First-principles data

When a Sb_{Zn} center in cadmium mercury zinc telluride (CdHg2ZnTe4) (space group P-42m, no. 111) (1 of 4 replaced) is calculated with DFT (LDA) (remark: doubtful), the total spin magnetic moment of the cell is 0.000 μ_B and the largest local magnetic moment (spin contribution) is 0.000 μ_B.

We ran optB88-vdW on a V_{Al}^× center (3-fold site) in lutetium aluminum carbide (LuAl3C3) (space group P6_3/mmc, no. 194) (56 atoms/cell) (remark: doubtful: the moment doesn't fit the electron count, so bands are partly filled on this k-mesh) and found that its total spin magnetic moment of the cell is 1.979 μ_B and its largest local magnetic moment (spin contribution) is 0.272 μ_B.

When S substituting for F in cubic Rb2TiF6 (space group Fm-3m) (1 in 24) is calculated with DFT-r2SCAN, the total spin magnetic moment of the cell is 1 μ_B.

When a Hf_{Lu} center in potassium lithium lutetium antimonide (KLi2LuSb2) (space group P-3m1, no. 164) (1 of 4 replaced) is calculated with DFT-PBEsol (remark: doubtful: the moment doesn't fit the electron count, so bands are partly filled on this k-mesh), the total spin magnetic moment of the cell is 0.852 μ_B and the largest local magnetic moment (spin contribution) is 0.339 μ_B.